Formula  System  Functional  Remark  E_c,int from the path's maximum slope, forward direction [MV/cm]  Intrinsic coercive field from the maximum slope of the switching path, backward [MV/cm]
wurtzite ZnO with Mg on 66.7% of the cation sites  (0001) film at -2% biaxial strain, one quasi-random Mg32Zn16O48 cell, uniform polarization reversal through the layered hexagonal structure  r²SCAN+rVV10  this method missed its lab check; real films switch at far lower fields  32.5  32.5
vacancy-compensated Ba-doped Pca2₁ ZrO2, Ba on 3.12% of cation sites and vacancies on 1.56% of O sites  (001) film with ε_xx = ε_yy = +2% in the film plane, one Zr31BaO63 SQS supercell, homogeneous reversal via space group Pbcm, O atoms traversing the cation planes  GGA-PBEsol  the same calculation in r2SCAN+rVV10 missed its lab check; real films switch at far lower fields  14.3  14.3
wurtzite Al0.75Sc0.25N with 16.7% Ga on the cation sublattice  (0001) film with ε_xx = ε_yy = -2% in the film plane, one Al28Sc12Ga8N48 SQS supercell, all dipoles reversed together via the layered hexagonal structure  DFT-LDA  the same calculation in r2SCAN+rVV10 missed its lab check; real films switch at far lower fields  35.6  35.7
polar orthorhombic (Pca21) Hf0.5Zr0.5O2 with Sc on 6.25% of the cation sites and compensating vacancies on 1.56% of the O sites  (001) film at -3% biaxial strain, one quasi-random Hf15Zr15Sc2O63 cell, uniform polarization reversal with the polar and spacer layers swapping roles  DFT-LDA  the same calculation in r2SCAN+rVV10 missed its lab check; real films switch at far lower fields  12.2  9.8
wurtzite AlN with 8.33% Yb on the cation sublattice  stress-free, single Al44Yb4N48 special quasirandom structure, collective polarization reversal through the hexagonal-BN-like intermediate  DFT-LDA  the same calculation in r2SCAN+rVV10 missed its lab check; real films switch at far lower fields  24.3  24.3
polar o-ZrO2 co-doped on the cation sublattice with Gd (3.12%) and Ta (3.12%)  σ = 0, Zr30GdTaO64 SQS (one configuration), homogeneous P reversal through P4_2/nmc  DFT-LDA  the same calculation in r2SCAN+rVV10 missed its lab check; real films switch at far lower fields  10.4  10.6
vacancy-compensated Gd-doped Pca2₁ ZrO2, Gd on 6.25% of cation sites and vacancies on 1.56% of O sites  film orientation (001), biaxial strain +3%, one Zr30Gd2O63 SQS, switching path: uniform, polar ↔ spacer layer swap  DFT-LDA  the same calculation in r2SCAN+rVV10 missed its lab check; real films switch at far lower fields  30.5  28.2
vacancy-compensated Fe-doped Pca2₁ HfO2, Fe on 12.5% of cation sites and vacancies on 3.12% of O sites  zero stress, one Hf28Fe4O62 SQS supercell, coherent switching, oxygen moving across the cation planes, Pbcm pathway  r²SCAN+rVV10  this method missed its lab check; includes an atom's hop to another site; real films switch at far lower fields  16.6  14.2